Calculations on a Zn atom (neighbours O at 1.89, 1.95 and 1.99 Å; nearest metal Zn at 2.58 Å; 1.8 Å from the defect) with the most spin in its sphere at an O vacancy (charge +1; the missing O was bonded to 3 In and 2 Zn; nearest metals Zn at 1.8 Å, In at 2.2 Å, In at 2.4 Å, Zn at 2.5 Å and In at 2.7 Å) in amorphous In-Zn mixed oxide with a molar In-to-Zn ratio of 1:2 with r²SCAN (remark: a learned potential made the glass; it may ionize in a larger cell; this form is never the stable one in HSE06) yield a local s spin magnetization inside the PAW sphere of 0.046 electrons, a p-electron spin moment of the atom within its PAW sphere of 0.049 electrons and a l = 2 spin population in the atom's PAW augmentation sphere of 0.001 electrons.
With LAK on r2SCAN geometries, we obtain for a Zn atom (neighbours O at 1.99, 1.99, 1.99 and 2.01 Å; nearest metal Zn at 2.86 Å; 3.8 Å from the defect) at an O vacancy (charge +1; the missing O was bonded to 2 Ga and 1 Zn; nearest metals Ga at 1.6 Å, Ga at 1.9 Å, Zn at 2.1 Å, Zn at 3.8 Å and Ga at 3.8 Å) in a-InGaZnO (In:Ga:Zn = 1:3:2) (remark: a learned potential made the glass; this form is never the stable one in HSE06) a local s spin magnetization inside the PAW sphere of 0.004 electrons, a p-electron spin moment of the atom within its PAW sphere of 0.005 electrons and a l = 2 spin population in the atom's PAW augmentation sphere of 0.003 electrons.
Calculations on an H atom (neighbours Zn at 1.55 Å (which has 2 O); nearest O at 2.74 and 2.77 Å) at an O vacancy holding one H (charge 0; as H on metal; the missing O was bonded to 1 In, 1 Ga and 1 Zn; nearest metals Zn at 2.1 Å, Ga at 2.2 Å, In at 2.3 Å, Zn at 2.8 Å and In at 3.0 Å) in reduced-density amorphous InGaZnO₄ (ρ = 5.24 g cm⁻³) with HSE06 on r2SCAN geometries (remark: a learned potential made the glass; this form is never the stable one in HSE06) yield a local s spin magnetization inside the PAW sphere of 0.014 electrons.
With r²SCAN, we obtain for an O atom (neighbours Ga at 1.85 Å (which has 4 O), Ga at 1.92 Å (4 O), Ga at 1.95 Å (4 O); 3.16 Å from the defect) at an O vacancy (charge +1; the missing O was bonded to 1 In and 2 Ga; nearest metals Ga at 1.9 Å, In at 2.2 Å, Ga at 2.4 Å, Ga at 3.4 Å and Ga at 3.7 Å) in amorphous In-Ga oxide (In:Ga = 1:5) (remark: a learned potential made the glass; this form is never the stable one in HSE06) a local s spin magnetization inside the PAW sphere of 0.005 electrons and a p-electron spin moment of the atom within its PAW sphere of 0.031 electrons.
Calculations on an O atom (neighbours Zn at 1.89 Å (which has 4 O), Zn at 1.96 Å (4 O), In at 2.19 Å (6 O), In at 2.39 Å (6 O); 2.31 Å from the defect) with the most spin in its sphere at interstitial H (charge 0; as H on metal; nearest metals Zn at 1.8 Å, In at 2.0 Å, Zn at 3.1 Å, In at 3.1 Å and Zn at 3.1 Å) in a-InGaZnO (In:Ga:Zn = 4:2:3) with LAK on r2SCAN geometries (remark: a learned potential made the glass; the structure isn't a minimum in HSE06; this form is never the stable one in HSE06) yield a local s spin magnetization inside the PAW sphere of 0.005 electrons and a p-electron spin moment of the atom within its PAW sphere of 0.217 electrons.
Calculations on an H atom (neighbours Zn at 1.59 Å (which has 3 O), Zn at 1.72 Å (3 O); nearest O at 2.45 and 2.66 Å) at interstitial H (charge 0; as H on metal; nearest metals Zn at 1.6 Å, Zn at 1.7 Å, Zn at 2.6 Å, Zn at 2.7 Å and Ga at 3.3 Å) in amorphous Ga-Zn mixed oxide with a molar Ga-to-Zn ratio of 1:5 with LAK on r2SCAN geometries (remark: a learned potential made the glass; the structure isn't a minimum in HSE06; this form is never the stable one in HSE06) yield a local s spin magnetization inside the PAW sphere of 0.080 electrons.
Calculations on a Zn atom (neighbours O at 1.89, 1.96 and 2.19 Å; nearest metal Ga at 2.52 Å; 4.31 Å from the defect) with the most spin in its sphere at an O vacancy holding one H (charge 0; as H on metal; the missing O was bonded to 3 Ga; nearest metals Ga at 1.5 Å, Ga at 2.0 Å, Ga at 2.7 Å, Zn at 2.8 Å and Zn at 3.4 Å) in amorphous Ga-Zn mixed oxide with a molar Ga-to-Zn ratio of 2:1 with HSE06 on r2SCAN geometries (remark: a learned potential made the glass; this form is never the stable one in HSE06) yield a local s spin magnetization inside the PAW sphere of 0.122 electrons, a p-electron spin moment of the atom within its PAW sphere of 0.075 electrons and a l = 2 spin population in the atom's PAW augmentation sphere of -0.002 electrons.
With r²SCAN, we obtain for an In atom (neighbours O at 2.07, 2.10, 2.11, 2.21 and 2.41 Å; nearest metal Zn at 3.01 Å; 2.28 Å from the defect) at an O vacancy (charge +1; the missing O was bonded to 4 In; nearest metals In at 1.9 Å, In at 2.2 Å, In at 2.3 Å, In at 2.4 Å and Ga at 3.4 Å) in a-InGaZnO (In:Ga:Zn = 3:1:2) (remark: a learned potential made the glass; it may ionize in a larger cell) a local s spin magnetization inside the PAW sphere of 0.004 electrons, a p-electron spin moment of the atom within its PAW sphere of 0.002 electrons and a l = 2 spin population in the atom's PAW augmentation sphere of 0.003 electrons.